We ran HSE06+SOC on the Hg$_{0.25}$Mg$_{0.75}$S$_{0.875}$Se$_{0.125}$/In$_{0.375}$Ga$_{0.625}$P$_{0.375}$Sb$_{0.625}$ heterojunction, strained to InP (110) and found that its valence band lineup (Hg$_{0.25}$Mg$_{0.75}$S$_{0.875}$Se$_{0.125}$ measured from In$_{0.375}$Ga$_{0.625}$P$_{0.375}$Sb$_{0.625}$) is -1.94 eV and its theoretical band gap E$_g$ of Hg$_{0.25}$Mg$_{0.75}$S$_{0.875}$Se$_{0.125}$ is 2.49 eV. We ran r2SCAN on Ca2Ga2Se2S3 (space group Pbca) and found that its incompressibility is 41 GPa.